Calculated properties

When AlC₂Ta₂Ti in #194 is calculated with r2SCAN, the bulk modulus is 216 GPa.